CaLa2CoNi (Pm) by HSE06 hybrid DFT (remark: doubtful: this method may have relaxed the cell to another structure than the given one) => energy relative to the composition-weighted average of CaLa2Ni2 and CaLa2Co2 in their Cmmm forms 23.67 meV/atom